First-principles data

We ran DFT (PBE) on H-phase Ti$_2$AlC (at 9 GPa) and found that its average volume per atom is 13.2 Å³ per atom.
We ran DFT (PBE) on PbSrHf2O6 [Pmm2] and found that its average volume per atom is 14.5 Å³ per atom.
When 15R-silicon carbide is calculated with r2SCAN meta-GGA, the computed lowest direct bandgap is 3.692 eV. Measurements on SiC (cubic, F-43m) find a smallest direct gap of 6.0 eV (300 K).
We ran SevenNet-l3i5 (machine-learned potential) on Ge$_2$N$_2$O [Cmc2$_1$, no. 36] ((100) biaxial strain, ε = -3.6%) and found that its strain energy per atom is 20.05 meV atom⁻¹ and its half-trace of the in-plane stress tensor (compression negative) is -6.270 GPa.
We ran DFT (PBEsol) on BaPbNb$_2$O$_6$ [P4mm, no. 99] ((001) plane strained biaxially by +2%, remaining dimensions unchanged) and found that its mean nearest-neighbor separation is 2.187 angstrom, its shortest Nb nearest-neighbour distance is 2.014 angstrom and its longest Nb–X distance (X = first-shell neighbor) is 2.075 angstrom.
We ran DFT (PBEsol) on NbW$_3$O$_8$ [Cmmm, no. 65] (lattice parameters set to NbV$_3$O$_8$ values) and found that its mean nearest-neighbor separation is 1.903 angstrom and its mean W-site bond distance (CN = 6) is 1.945 angstrom.
When SnPb$_3$ [P3m1, no. 156] is calculated with DFT (PBE), the Fermi velocity averaged over the Fermi surface is 4.335 10⁵ m/s.
We ran MACE-MPA-0 (machine-learned potential) on MoRe$_3$ [I4/mmm, no. 139] and found that its average volume per atom is 15.4 Å³ per atom.